Q: What does DFT-r2SCAN give for NiGaSn [F-43m]?
A: The interband ε_2 at 0.5 eV is 35, the interband ε_2 at 0.75 eV is 14, the interband ε_2 at 1 eV is 9.3, the interband ε_2 at 1.25 eV is 8.4, the interband ε_2 at 1.5 eV is 8.6 and the interband ε_2 at 2 eV is 14.

Task: estimate the DFT-r2SCAN result for NdPt2Ge2 [I4/mmm] (remark: 4f levels left out).
Answer: theoretical SOC-corrected band gap 0.00 eV

Task: estimate the DFT-r2SCAN result for VCrC [P2_1/c].
Answer: average volume per atom 10.4 Å³/atom

Task: estimate the DFT-r2SCAN result for PdAgZn5 [Imma].
Answer: Pd 4d electron count per atom (filled states) 9.6, normalized first moment of the occupied Pd 4d projected density of states about E_F -3.48 eV, Ag 4d electron count per atom (filled states) 9.9, normalized first moment of the occupied Ag 4d projected density of states about E_F -5.15 eV, Zn 3d electron count per atom (filled states) 10 and normalized first moment of the occupied Zn 3d projected density of states about E_F -7.61 eV

Task: estimate the DFT-r2SCAN result for Mn2FeB2 [Cmmm] (remark: metallic, and in good metals electrons carry most of the heat).
Answer: bulk-to-shear modulus ratio 1.44, longitudinal speed of sound 7.71 km s⁻¹, transverse sound velocity 4.63 km s⁻¹, Debye-averaged speed of sound 5.12 km s⁻¹, Debye temperature θ_D 731 K and κ_min 2.2 W/(m·K)

Task: estimate the DFT-r2SCAN result for MnRh6Al5 [Cmmm].
Answer: K_0 209 GPa

Q: What does r2SCAN+rVV10 give for CuAuCl4 [C2/c]?
A: The m_e* (16° from [101]) is 4.0 m_0, the m_e* (15° from [10−1]) is 5.6 m_0 and the effective mass of electrons along the crystallographic b axis is 9.4 m_0.

Q: What does DFT-r2SCAN give for MgNiRh2B [P4/mmm]?
A: The real dielectric function ε_1(633 nm) is -1.3 and the optical dielectric constant (imaginary part, 633 nm) is 26.